Task: estimate the r2SCAN+rVV10 result for Li2Ba4Cd3As6 in Cmcm.
Answer: volume per atom 26.7 Å3/atom

Q: What does r2SCAN+rVV10 give for the 151Eu Mössbauer effect in CsEuTaS4 in P2_1/m, No. 11?
A: The Eu isomer shift δ (vs. EuF3) is -11.9 mm/s, the e²qQ for Eu is 10.88 mm/s, the electric field gradient (EFG) V_zz at europium nuclei is 8.66 ×10²¹ V/m² and the Eu-site field-gradient asymmetry parameter is 0.59.

Task: estimate the r²SCAN result for HfPtAu in P4/nmm.
Answer: formation energy -0.98 eV atom⁻¹

Q: What does r²SCAN give for SrZnIn3 in I4mm, No. 107?
A: The Fermi-level density of states is 0.24 per eV per atom.